First-principles data

[HSE06 on r2SCAN geometries] a-InGaZnO4 (cooling rate 270 K/ps), O atom (bonded to 1 In and 3 Zn; 3.92 Å from the defect) at an O vacancy (charge 0; the missing O was bonded to 1 In and 3 Zn; nearest metals In at 1.4 Å, Zn at 1.7 Å, Zn at 2.1 Å, Zn at 2.4 Å and Ga at 3.7 Å) (remark: such values missed their lab check; a learned potential made the glass): nuclear quadrupole coupling constant C_Q of ¹⁷O = 2.85 MHz